First-principles data

Q: What does DFT (r2SCAN) give for ScCo2CP (Cmcm)?
A: The normalized first moment of the occupied P 3p projected density of states about EF is -5.55 eV.

Q: What does r2SCAN+rVV10 give for Na2CaUTe4 (P2/m)?
A: The normalized first moment of the occupied Te 5p projected density of states about EF is -2.28 eV.

Q: What does r2SCAN+rVV10 give for Sn4As3 (R-3m)?
A: The normalized first moment of the occupied As 4p projected density of states about EF is -3.31 eV.

Q: What does r2SCAN+rVV10 give for Tl3Pu2SnTe6 (C2/m)?
A: The normalized first moment of the occupied Te 5p projected density of states about EF is -2.02 eV.

Q: What does r2SCAN+rVV10 give for Sn3BiAs4 (Cmmm)?
A: The normalized first moment of the occupied Bi 6p projected density of states about EF is -3.82 eV, the number of electrons in occupied 4s states per As atom is 1.7, the normalized first moment of the occupied As 4s projected density of states about EF is -10.77 eV, the number of electrons in occupied 4p states per As atom is 3.6 and the normalized first moment of the occupied As 4p projected density of states about EF is -3.17 eV.

Task: estimate the r2SCAN+rVV10 result for CsCuAmS3 (Cmcm).
Answer: normalized first moment of the occupied Am 5f projected density of states about EF -1.08 eV, number of electrons in occupied 3p states per S atom 4.7 and normalized first moment of the occupied S 3p projected density of states about EF -2.70 eV

Task: estimate the r2SCAN+rVV10 result for CsLuCuSe3 (P21/m).
Answer: normalized first moment of the occupied Cu 3d projected density of states about EF -2.43 eV, number of electrons in occupied 4p states per Se atom 4.8 and normalized first moment of the occupied Se 4p projected density of states about EF -2.09 eV

Task: estimate the r2SCAN+rVV10 result for Ba3La3MgTe8 (R-3m).
Answer: normalized first moment of the occupied Te 5s projected density of states about EF -11.42 eV, number of electrons in occupied 5p states per Te atom 4.9 and normalized first moment of the occupied Te 5p projected density of states about EF -3.11 eV

Q: What does r2SCAN+rVV10 give for Tl3Sc2CrTe6 (C2/m)?
A: The normalized first moment of the occupied Cr 3d projected density of states about EF is -2.63 eV, the number of electrons in occupied 5s states per Te atom is 1.7, the normalized first moment of the occupied Te 5s projected density of states about EF is -11.40 eV, the number of electrons in occupied 5p states per Te atom is 4.6 and the normalized first moment of the occupied Te 5p projected density of states about EF is -2.88 eV.

Q: What does r2SCAN+rVV10 give for La4SnPSe2 (P2/m)?
A: The normalized first moment of the occupied Sn 5p projected density of states about EF is -1.25 eV, the number of electrons in occupied 3p states per P atom is 3.8, the normalized first moment of the occupied P 3p projected density of states about EF is -2.48 eV, the number of electrons in occupied 4p states per Se atom is 4.5 and the normalized first moment of the occupied Se 4p projected density of states about EF is -4.02 eV.

Q: What does r2SCAN+rVV10 give for ordered InTe0.5Se0.5 (I41/amd)?
A: The normalized first moment of the occupied Te 5p projected density of states about EF is -3.60 eV, the number of electrons in occupied 4p states per Se atom is 4.5 and the normalized first moment of the occupied Se 4p projected density of states about EF is -3.51 eV.

Q: What does r2SCAN+rVV10 give for FrYbCoSe3 (Cmcm)?
A: The normalized first moment of the occupied Se 4p projected density of states about EF is -2.25 eV.

Task: estimate the r2SCAN+rVV10 result for La6PSe3S2 (C2/m).
Answer: normalized first moment of the occupied Se 4p projected density of states about EF -4.25 eV, number of electrons in occupied 3p states per S atom 4.5 and normalized first moment of the occupied S 3p projected density of states about EF -4.71 eV

Q: What does r2SCAN+rVV10 give for YSc4Sb5 (Immm)?
A: The normalized first moment of the occupied Sb 5p projected density of states about EF is -2.46 eV.

Q: What does DFT (r2SCAN) give for La2Mo2C3 (C2/m)?
A: The normalized first moment of the occupied C 2p projected density of states about EF is -3.17 eV.

Q: What does r2SCAN+rVV10 give for ordered LaSe0.25S0.75 (Cmmm)?
A: The normalized first moment of the occupied S 3p projected density of states about EF is -4.67 eV.

Q: What does r2SCAN+rVV10 give for Ba2AsSe4 (P21/m)?
A: The normalized first moment of the occupied Se 4p projected density of states about EF is -2.52 eV.

Task: estimate the DFT (r2SCAN) result for Eu2Co12P7 (P-6).
Answer: normalized first moment of the occupied P 3p projected density of states about EF -5.24 eV

Q: What does r2SCAN+U+rVV10 give for RbPbCo2Cl8 (R-3)?
A: The normalized first moment of the occupied Co 3d projected density of states about EF is -3.27 eV, the number of electrons in occupied 3p states per Cl atom is 5.5 and the normalized first moment of the occupied Cl 3p projected density of states about EF is -2.01 eV.

Q: What does r2SCAN+rVV10 give for BaIn2SnBi2 (Pmc21)?
A: The normalized first moment of the occupied Sn 5s projected density of states about EF is -6.99 eV, the number of electrons in occupied 5p states per Sn atom is 2.6, the normalized first moment of the occupied Sn 5p projected density of states about EF is -2.71 eV, the number of electrons in occupied 6s states per Bi atom is 1.8, the normalized first moment of the occupied Bi 6s projected density of states about EF is -10.99 eV and the number of electrons in occupied 6p states per Bi atom is 3.5.

Q: What does DFT (r2SCAN) give for ErNi4As2 (P42/mnm)?
A: The normalized first moment of the occupied As 4p projected density of states about EF is -4.88 eV.

Task: estimate the DFT (r2SCAN) result for Y5P4Te (Immm).
Answer: normalized first moment of the occupied Te 5p projected density of states about EF -4.20 eV

Q: What does r2SCAN+rVV10 give for HgSnSe (Cmme)?
A: The normalized first moment of the occupied Se 4p projected density of states about EF is -3.49 eV.

Task: estimate the r2SCAN+rVV10 result for La6Bi2Sb3Te (C2/m).
Answer: normalized first moment of the occupied Bi 6p projected density of states about EF -2.03 eV, number of electrons in occupied 5s states per Sb atom 1.5, normalized first moment of the occupied Sb 5s projected density of states about EF -9.05 eV, number of electrons in occupied 5p states per Sb atom 3.8, normalized first moment of the occupied Sb 5p projected density of states about EF -2.24 eV and number of electrons in occupied 5s states per Te atom 1.6

Task: estimate the r2SCAN+rVV10 result for La2In3SnTe6 (C2/m).
Answer: normalized first moment of the occupied Te 5p projected density of states about EF -2.44 eV

Task: estimate the r2SCAN+rVV10 result for La3GeTe2 (Immm).
Answer: normalized first moment of the occupied Ge 4p projected density of states about EF -1.44 eV, number of electrons in occupied 5s states per Te atom 1.6, normalized first moment of the occupied Te 5s projected density of states about EF -11.97 eV, number of electrons in occupied 5p states per Te atom 4.4 and normalized first moment of the occupied Te 5p projected density of states about EF -3.71 eV

Q: What does DFT (r2SCAN) give for chromium titanium aluminium carbide (TiCr2AlC2) (P63/mmc)?
A: The normalized first moment of the occupied C 2p projected density of states about EF is -4.03 eV.

Task: estimate the r2SCAN+rVV10 result for K3Tl2S4 (C2/c).
Answer: normalized first moment of the occupied S 3p projected density of states about EF -2.86 eV

Q: What does r2SCAN+rVV10 give for TlMn2Se4 (P2/m)?
A: The normalized first moment of the occupied Se 4p projected density of states about EF is -3.18 eV.

Task: estimate the r2SCAN+rVV10 result for La4GeSb2Te (P2/m).
Answer: normalized first moment of the occupied Te 5s projected density of states about EF -11.57 eV, number of electrons in occupied 5p states per Te atom 4.4 and normalized first moment of the occupied Te 5p projected density of states about EF -3.34 eV

Task: estimate the DFT (r2SCAN) result for LaCr2C2 (I4/mmm).
Answer: normalized first moment of the occupied C 2p projected density of states about EF -3.65 eV

Q: What does DFT (r2SCAN) give for YFe2AlC (Cmcm)?
A: The normalized first moment of the occupied C 2p projected density of states about EF is -3.22 eV.